Simulation summary

| Crystal | Case | Method | Remark | Result |
|---|---|---|---|---|
| bare RuAl(110) | Al atom (bonded to 3 N, and to 2 Ru and Al of the surface) of intact adsorbed Al(NMe2)3, coverage 1.00 per nm² | PBEsol ΔSCF on r2SCAN+rVV10 geometries | its lab check passed, but had no case like this | Al 2p3/2 core-level shift with respect to the substrate line 1.58 eV |
| reaction Rh(C2H4)2(acac)* → Rh(CH3C(O)CHC(CH2)O)(C2H4)2* + H* on Rh(111) precovered with 23.5 B per nm² | 1.57 nm² cell, acac: acetylacetonate | harmonic transition-state theory on optB88-vdW//rev-vdW-DF2 | the same calculation in rev-vdW-DF2 missed its lab check on clean surfaces' barriers; an adsorbed state may be short-lived; the layer has a lower arrangement that the search missed; the search may have missed a lower arrangement of the layer | decadic logarithm of the forward rate coefficient in s⁻¹ at 200 °C -0.7; decadic logarithm of the forward rate coefficient in s⁻¹ at 300 °C 1.6; decadic logarithm of the forward rate coefficient in s⁻¹ at 400 °C 3.2 |
| decomposition of surface-bound SiH3Cl to surface-bound SiH2Cl and hydrogen adatom on Cu(111) | - | harmonic transition-state theory on r2SCAN+rVV10//rev-vdW-DF2 | the same calculation in rev-vdW-DF2 missed its lab check on barriers | decadic logarithm of the forward rate coefficient in s⁻¹ at 200 °C 13.0; decadic logarithm of the forward rate coefficient in s⁻¹ at 300 °C 13.1; decadic logarithm of the forward rate coefficient in s⁻¹ at 400 °C 13.1; log10 of the reverse rate constant in s⁻¹ at 300 °C, per site at unit coverages 8.8; log10 of the reaction probability per gas-surface collision at 300 °C 0.0 |
| Mo2N (fcc metal with ordered N in half of its octahedral holes)(001) / bcc Mo(110) junction | stack given from the bottom upwards, 3:8 matched surface cells, coherency strain up to 2.4%, azimuthal misorientation 8° between successive crystals' close-packed rows | RPBE | the same calculation in r2SCAN missed its lab check; an idealized interface | work of adhesion between Mo2N (bottom) and Mo (top) 3.05 J m-2 |